Relaxed structures from a DFT study of NH2NH adsorbed on Ru(0001) precovered with 1.3 hfac per nm²

They can include metastable forms and reference structures, such as a clean host or a free molecule. Learned potentials proposed many of the starting structures, and made any amorphous part.

A slab (C10F12H5N2O4Ru100), relaxed in rev-vdW-DF2 with the first 50 atoms held:
133
Lattice="13.5531 0 0 -6.7765 11.7373 0 0 0 25" pbc="T T F"
Ru 0 1.565 6
Ru 2.711 1.565 6
Ru 5.421 1.565 6
Ru 8.132 1.565 6
Ru 10.842 1.565 6
Ru -1.355 3.912 6
Ru 1.355 3.912 6
Ru 4.066 3.912 6
Ru 6.777 3.912 6
Ru 9.487 3.912 6
Ru -2.711 6.26 6
Ru 0 6.26 6
Ru 2.711 6.26 6
Ru 5.421 6.26 6
Ru 8.132 6.26 6
Ru -4.066 8.607 6
Ru -1.355 8.607 6
Ru 1.355 8.607 6
Ru 4.066 8.607 6
Ru 6.776 8.607 6
Ru -5.421 10.955 6
Ru -2.711 10.955 6
Ru 0 10.955 6
Ru 2.711 10.955 6
Ru 5.421 10.955 6
Ru 1.355 0.782 8.138
Ru 4.066 0.782 8.138
Ru 6.777 0.782 8.138
Ru 9.487 0.782 8.138
Ru 12.198 0.782 8.138
Ru 0 3.13 8.138
Ru 2.711 3.13 8.138
Ru 5.421 3.13 8.138
Ru 8.132 3.13 8.138
Ru 10.843 3.13 8.138
Ru -1.355 5.477 8.138
Ru 1.355 5.477 8.138
Ru 4.066 5.477 8.138
Ru 6.777 5.477 8.138
Ru 9.487 5.477 8.138
Ru -2.711 7.825 8.138
Ru 0 7.825 8.138
Ru 2.711 7.825 8.138
Ru 5.421 7.825 8.138
Ru 8.132 7.825 8.138
Ru -4.066 10.172 8.138
Ru -1.355 10.172 8.138
Ru 1.355 10.172 8.138
Ru 4.066 10.172 8.138
Ru 6.777 10.172 8.138
Ru 5.414 1.562 10.248
Ru 10.839 1.534 10.268
Ru -0.001 1.556 10.268
Ru 2.705 1.573 10.267
Ru 8.131 1.571 10.268
Ru -1.335 3.922 10.262
Ru 1.371 3.917 10.281
Ru 4.067 3.916 10.274
Ru 6.77 3.908 10.271
Ru 9.466 3.928 10.282
Ru -2.702 6.268 10.263
Ru 0.007 6.261 10.275
Ru 2.707 6.262 10.291
Ru 5.424 6.261 10.281
Ru 8.121 6.265 10.287
Ru -4.07 8.605 10.27
Ru -1.348 8.623 10.255
Ru 1.361 8.599 10.285
Ru 4.074 8.61 10.289
Ru 6.77 8.61 10.285
Ru -5.428 10.947 10.274
Ru 5.423 10.941 10.268
Ru -2.712 10.95 10.261
Ru 0.009 10.956 10.264
Ru 2.718 10.953 10.282
Ru 1.403 0.748 12.325
Ru 4.032 0.765 12.316
Ru 2.716 3.107 12.338
Ru 10.867 3.11 12.276
Ru 4.033 5.487 12.334
Ru 9.563 5.513 12.334
Ru 5.431 7.812 12.338
Ru 2.753 7.852 12.342
Ru 8.108 7.852 12.338
Ru -4.062 10.178 12.331
Ru -1.363 10.212 12.321
Ru 1.366 10.153 12.332
Ru 4.07 10.183 12.335
Ru 6.784 10.167 12.34
Ru 6.75 0.745 12.389
Ru 9.457 0.797 12.353
Ru 12.24 0.792 12.4
Ru 0.004 3.028 12.365
Ru 5.358 3.117 12.397
Ru 8.182 3.155 12.426
Ru -1.345 5.442 12.401
Ru 1.343 5.437 12.366
Ru 6.812 5.466 12.359
Ru -2.718 7.885 12.378
Ru 0.025 7.879 12.42
N -0.949 2.108 14.034
O 8.68 1.844 14.102
O 7.273 4.278 14.083
O 0.043 5.602 14.07
O -2.751 5.669 14.099
C 7.441 1.25 14.343
N 11.386 2.832 14.341
C 6.135 3.521 14.339
C -2.635 7.041 14.331
C 6.236 2.071 14.431
C -0.019 6.963 14.358
C -1.306 7.639 14.448
H 10.697 2.258 14.85
H -1.99 3.724 14.83
H -0.445 1.823 14.883
H 5.409 1.592 14.961
H -1.281 8.592 14.98
F 4.844 5.425 15.052
F 2.269 7.061 15.107
F 8.633 7.221 15.06
F 1.792 11.069 15.212
C 7.559 0.206 15.445
C 5.249 4.169 15.401
C -3.628 7.503 15.394
C 0.977 7.312 15.461
F 4.131 3.443 15.643
F -3.551 8.834 15.626
F -0.361 11.233 15.61
F 0.904 8.607 15.828
F 7.834 0.801 16.637
F 5.917 4.294 16.571
F 0.73 6.559 16.564
F -3.394 6.872 16.573

A slab (C10F12H5N2O4Ru100), relaxed in rev-vdW-DF2 with the first 50 atoms held:
133
Lattice="13.5531 0 0 -6.7765 11.7373 0 0 0 25" pbc="T T F"
Ru 0 1.565 6
Ru 2.711 1.565 6
Ru 5.421 1.565 6
Ru 8.132 1.565 6
Ru 10.842 1.565 6
Ru -1.355 3.912 6
Ru 1.355 3.912 6
Ru 4.066 3.912 6
Ru 6.777 3.912 6
Ru 9.487 3.912 6
Ru -2.711 6.26 6
Ru 0 6.26 6
Ru 2.711 6.26 6
Ru 5.421 6.26 6
Ru 8.132 6.26 6
Ru -4.066 8.607 6
Ru -1.355 8.607 6
Ru 1.355 8.607 6
Ru 4.066 8.607 6
Ru 6.776 8.607 6
Ru -5.421 10.955 6
Ru -2.711 10.955 6
Ru 0 10.955 6
Ru 2.711 10.955 6
Ru 5.421 10.955 6
Ru 1.355 0.782 8.138
Ru 4.066 0.782 8.138
Ru 6.777 0.782 8.138
Ru 9.487 0.782 8.138
Ru 12.198 0.782 8.138
Ru 0 3.13 8.138
Ru 2.711 3.13 8.138
Ru 5.421 3.13 8.138
Ru 8.132 3.13 8.138
Ru 10.843 3.13 8.138
Ru -1.355 5.477 8.138
Ru 1.355 5.477 8.138
Ru 4.066 5.477 8.138
Ru 6.777 5.477 8.138
Ru 9.487 5.477 8.138
Ru -2.711 7.825 8.138
Ru 0 7.825 8.138
Ru 2.711 7.825 8.138
Ru 5.421 7.825 8.138
Ru 8.132 7.825 8.138
Ru -4.066 10.172 8.138
Ru -1.355 10.172 8.138
Ru 1.355 10.172 8.138
Ru 4.066 10.172 8.138
Ru 6.777 10.172 8.138
Ru 1.365 3.912 10.241
Ru -4.065 8.605 10.25
Ru 0.007 1.571 10.285
Ru 2.702 1.565 10.271
Ru 5.418 1.574 10.276
Ru 8.126 1.572 10.271
Ru 10.82 1.581 10.287
Ru -1.356 3.921 10.269
Ru 4.065 3.919 10.269
Ru 6.77 3.908 10.281
Ru 9.483 3.91 10.279
Ru -2.712 6.253 10.27
Ru -0.005 6.256 10.271
Ru 2.707 6.258 10.271
Ru 5.413 6.262 10.281
Ru 8.118 6.264 10.273
Ru -1.344 8.614 10.272
Ru 1.34 8.614 10.28
Ru 4.069 8.6 10.284
Ru 6.776 8.614 10.262
Ru -5.427 10.948 10.272
Ru -2.715 10.96 10.271
Ru -0.008 10.954 10.272
Ru 2.692 10.964 10.256
Ru 5.422 10.956 10.291
Ru 4.086 0.797 12.327
Ru 6.721 0.815 12.319
Ru 12.174 0.818 12.31
Ru 2.734 3.108 12.318
Ru 5.415 3.138 12.338
Ru 8.117 3.138 12.336
Ru 6.765 5.442 12.33
Ru 4.068 5.485 12.334
Ru 9.439 5.499 12.321
Ru -2.723 7.84 12.301
Ru 2.722 7.802 12.315
Ru -1.357 10.17 12.334
Ru 4.031 10.181 12.321
Ru 1.335 0.762 12.362
Ru 9.433 0.777 12.383
Ru 0.04 3.108 12.384
Ru 10.822 3.172 12.368
Ru 1.417 5.458 12.393
Ru -0.03 7.828 12.37
Ru 8.165 7.785 12.405
Ru 5.41 7.851 12.363
Ru -4.004 10.159 12.389
Ru 1.336 10.209 12.384
Ru -1.433 5.511 12.462
Ru 6.708 10.211 12.452
N 2.225 11.228 14.025
O -1.899 4.162 14.095
O -0.479 6.607 14.089
O 6.209 8.865 14.093
O -5.924 11.289 14.082
C -0.664 3.563 14.338
C 0.653 5.837 14.341
C 7.438 8.259 14.347
C -4.788 10.521 14.335
C 0.542 4.383 14.436
C -4.905 9.068 14.435
N 3.448 10.525 14.382
H 3.247 9.67 14.918
H 4.086 11.129 14.919
H 1.703 11.526 14.858
F 12.005 1.396 14.964
H 1.37 3.904 14.96
H -4.08 8.588 14.966
F 3.206 0.697 15.138
F 6.393 6.235 15.123
F 1.907 7.753 15.098
C -0.779 2.47 15.396
C 1.53 6.468 15.416
C 7.319 7.186 15.426
C -3.924 11.151 15.425
F 2.665 5.769 15.635
F 8.493 6.552 15.648
F -2.781 10.454 15.635
F 0.413 1.968 15.759
F -1.397 2.926 16.508
F 0.871 6.559 16.595
F 6.927 7.74 16.603
F -4.595 11.192 16.604

A slab (C10F12H5N2O4Ru100), relaxed in rev-vdW-DF2 with the first 50 atoms held:
133
Lattice="13.5531 0 0 -6.7765 11.7373 0 0 0 25" pbc="T T F"
Ru 0 1.565 6
Ru 2.711 1.565 6
Ru 5.421 1.565 6
Ru 8.132 1.565 6
Ru 10.842 1.565 6
Ru -1.355 3.912 6
Ru 1.355 3.912 6
Ru 4.066 3.912 6
Ru 6.777 3.912 6
Ru 9.487 3.912 6
Ru -2.711 6.26 6
Ru 0 6.26 6
Ru 2.711 6.26 6
Ru 5.421 6.26 6
Ru 8.132 6.26 6
Ru -4.066 8.607 6
Ru -1.355 8.607 6
Ru 1.355 8.607 6
Ru 4.066 8.607 6
Ru 6.776 8.607 6
Ru -5.421 10.955 6
Ru -2.711 10.955 6
Ru 0 10.955 6
Ru 2.711 10.955 6
Ru 5.421 10.955 6
Ru 1.355 0.782 8.138
Ru 4.066 0.782 8.138
Ru 6.777 0.782 8.138
Ru 9.487 0.782 8.138
Ru 12.198 0.782 8.138
Ru 0 3.13 8.138
Ru 2.711 3.13 8.138
Ru 5.421 3.13 8.138
Ru 8.132 3.13 8.138
Ru 10.843 3.13 8.138
Ru -1.355 5.477 8.138
Ru 1.355 5.477 8.138
Ru 4.066 5.477 8.138
Ru 6.777 5.477 8.138
Ru 9.487 5.477 8.138
Ru -2.711 7.825 8.138
Ru 0 7.825 8.138
Ru 2.711 7.825 8.138
Ru 5.421 7.825 8.138
Ru 8.132 7.825 8.138
Ru -4.066 10.172 8.138
Ru -1.355 10.172 8.138
Ru 1.355 10.172 8.138
Ru 4.066 10.172 8.138
Ru 6.777 10.172 8.138
Ru 5.413 1.563 10.249
Ru 10.837 1.541 10.283
Ru 0.003 1.551 10.275
Ru 2.704 1.568 10.268
Ru 8.133 1.573 10.272
Ru -1.346 3.916 10.277
Ru 1.367 3.915 10.28
Ru 4.064 3.913 10.277
Ru 6.778 3.905 10.27
Ru 9.479 3.918 10.281
Ru 5.424 6.241 10.278
Ru -2.692 6.264 10.265
Ru -0.003 6.258 10.27
Ru 2.708 6.256 10.284
Ru 8.121 6.258 10.277
Ru -4.07 8.608 10.272
Ru -1.349 8.619 10.254
Ru 1.36 8.602 10.284
Ru 4.068 8.608 10.276
Ru 6.777 8.612 10.277
Ru -2.713 10.95 10.267
Ru 5.429 10.947 10.261
Ru -5.415 10.951 10.267
Ru 0.01 10.955 10.271
Ru 2.71 10.959 10.285
Ru 1.358 0.779 12.332
Ru 4.03 0.762 12.317
Ru 12.208 0.814 12.328
Ru 0.015 3.063 12.322
Ru 2.707 3.106 12.34
Ru 10.9 3.087 12.303
Ru 6.826 5.442 12.35
Ru 4.022 5.468 12.327
Ru 9.564 5.512 12.33
Ru 2.713 7.831 12.327
Ru 5.426 7.788 12.345
Ru 8.145 7.828 12.321
Ru 1.365 10.149 12.329
Ru -4.066 10.177 12.329
Ru -1.364 10.211 12.324
Ru 6.743 0.745 12.387
Ru 9.482 0.815 12.365
Ru 5.361 3.116 12.403
Ru 8.203 3.155 12.444
Ru 1.349 5.449 12.365
Ru -2.72 7.892 12.385
Ru 0.022 7.889 12.417
Ru 4.116 10.167 12.382
Ru 6.744 10.173 12.399
Ru -1.351 5.397 12.451
N 5.423 9.875 14.036
O 8.668 1.853 14.089
O 7.282 4.289 14.088
O 0.054 5.628 14.066
O -2.766 5.669 14.091
C 7.432 1.26 14.336
C 6.141 3.537 14.341
C -2.651 7.037 14.334
C 6.228 2.086 14.43
C -0.025 6.987 14.354
C -1.325 7.646 14.445
N 5.425 8.472 14.417
H 5.422 10.491 14.858
H 5.402 1.611 14.964
F 8.603 7.227 15.047
H 4.583 8.231 14.957
H 6.268 8.23 14.957
H -1.31 8.598 14.979
F 4.896 5.466 15.078
F 2.276 7.162 15.085
F 1.782 11.075 15.201
C 7.553 0.217 15.44
C 5.272 4.188 15.413
C -3.644 7.495 15.397
C 0.963 7.348 15.46
F -3.571 8.825 15.635
F -0.37 11.244 15.604
F 4.139 3.494 15.653
F 0.851 8.63 15.857
F 0.774 6.562 16.543
F 7.829 0.805 16.632
F 5.946 4.294 16.583
F -3.437 6.858 16.571
